First-principles data

Task: estimate the r2SCAN result for TaPtCu4 (F-43m).
Answer: bulk modulus 220 GPa

Task: estimate the r2SCAN result for BaSr2Ca4 (P3m1).
Answer: net magnetic moment 0.00 μB per atom